Relaxed structures from a DFT study of one Ne atom on free-standing monolayer h-BN with a 16-atom hole (four rings, fused as in pyrene) whose 10 rim atoms each carry one H; the relaxed defect's two sides differ

They can include metastable forms, forms that only their symmetry keeps from distorting, and reference structures, such as a clean host or a free molecule. Many lattices were held, and may come from another functional. Learned potentials proposed many of the starting structures, and made any amorphous part.

A sheet (56 B, 10 H, 56 N and 1 Ne atoms), relaxed in r2SCAN+rVV10:
123
Lattice="19.9864 0 0 -9.9932 17.3087 0 0 0 14" pbc="T T F"
H 16.453 0.11 6.935
B 14.373 0.353 6.947
N 14.37 1.805 6.922
H 16.627 1.94 6.851
B 13.117 2.523 6.95
B 15.592 2.538 6.897
H 18.125 3.006 6.926
N -1.861 4.013 6.947
N 15.615 3.962 6.925
B 16.875 4.686 6.948
B 9.377 0.357 7.045
B 11.874 0.355 6.991
N 9.379 1.8 7.032
N 11.872 1.8 6.976
B 10.626 2.521 7.002
H 0.633 3.001 7.002
N 0.629 4.008 7.013
N 10.626 3.963 7.003
N 13.121 3.964 6.957
B -0.615 4.697 6.991
B 9.379 4.684 7.031
B 11.873 4.685 6.988
B 14.367 4.688 6.954
N -3.117 6.13 6.982
N -0.616 6.141 7.018
N 9.377 6.126 7.041
N 11.874 6.126 7.008
N 14.371 6.128 6.983
B 10.626 6.845 7.036
B 13.124 6.847 7.01
B 15.623 6.849 6.996
B -1.866 6.853 7.012
N -4.365 8.291 7.028
N -1.867 8.294 7.041
N 13.124 8.287 7.04
B -3.115 9.013 7.048
B 14.373 9.01 7.049
N 1.877 14.779 7.042
N 4.367 14.772 7.021
N 6.837 14.76 7.023
H 7.712 15.261 7.013
B 0.631 15.501 7.048
B 3.126 15.499 7.012
B 5.618 15.494 6.998
N 0.631 16.944 7.026
N 3.126 16.944 6.978
N 5.588 16.915 6.953
B 4.395 0.373 7.131
B 6.881 0.36 7.096
Ne 19.142 0.451 7.071
N 4.394 1.805 7.116
N 6.886 1.802 7.085
H 2.144 1.882 7.119
B 3.155 2.522 7.108
B 5.647 2.529 7.097
B 8.134 2.522 7.056
N 3.136 3.95 7.086
N 5.636 3.966 7.089
N 8.131 3.964 7.053
B 1.879 4.68 7.057
B 4.384 4.683 7.089
B 6.884 4.688 7.073
N 1.885 6.126 7.068
N 4.382 6.124 7.088
N 6.881 6.127 7.077
B 3.131 6.846 7.085
B 5.63 6.847 7.088
B 8.129 6.847 7.067
B 0.634 6.851 7.052
N 0.634 8.293 7.07
N 3.132 8.289 7.092
N 5.63 8.289 7.094
N 8.128 8.287 7.082
N 10.626 8.286 7.061
B -0.616 9.013 7.065
B 1.882 9.012 7.086
B 4.38 9.011 7.096
B 6.879 9.01 7.093
B 9.376 9.004 7.081
B 11.876 9.004 7.064
N 9.377 10.446 7.097
N 11.876 10.445 7.092
N -5.615 10.452 7.081
N -3.115 10.454 7.077
N -0.617 10.455 7.082
N 1.882 10.453 7.09
N 4.381 10.452 7.096
N 6.881 10.452 7.097
B -4.363 11.173 7.089
B -1.866 11.175 7.086
B 0.632 11.174 7.087
B 3.13 11.173 7.088
B 5.63 11.175 7.092
B 8.13 11.171 7.097
B 10.627 11.155 7.104
B 13.123 11.17 7.099
N -6.874 12.617 7.122
N -4.363 12.612 7.109
N -1.866 12.617 7.096
N 0.631 12.616 7.084
N 3.128 12.613 7.073
N 5.631 12.614 7.076
N 8.141 12.618 7.095
N 10.627 12.601 7.121
B -5.611 13.337 7.124
B -3.115 13.338 7.106
B -0.617 13.338 7.087
B 1.88 13.337 7.067
B 4.377 13.334 7.057
B 6.88 13.342 7.066
B 9.387 13.316 7.114
B 11.868 13.317 7.132
H -8.166 14.512 7.147
H 9.436 14.511 7.125
N -5.567 14.754 7.136
N -3.11 14.782 7.11
N -0.617 14.781 7.078
H -6.439 15.257 7.146
B -4.362 15.501 7.124
B -1.864 15.501 7.09
N -1.866 16.946 7.079
N -4.37 16.954 7.122
H -6.657 17.126 7.149
